HSE06 hybrid DFT gives the complex formed by Ti at the Al position and Li at the Al position in w-AlN (charge -2, spin 1/2, about Cs symmetry, nucleus: N with 2 Al at 1.82 Å, 1 Ti at 1.86 Å and 1 Li at 2.08 Å, 1.86 Å from the atom with the most spin) an isotropic hyperfine parameter A$_{iso}$ of ¹⁴N of -4.17 MHz, a dipolar hyperfine coupling T of ¹⁴N (A∥ = A$_{iso}$ + 2T) of -0.56 MHz, a C$_Q$(¹⁴N) of -0.90 MHz, a η$_Q$ of 0.19, a spin-up minus spin-down electron count in the atom's Voronoi cell of -0.018 electrons and a PAW-sphere s spin population of the atom of -0.002 electrons.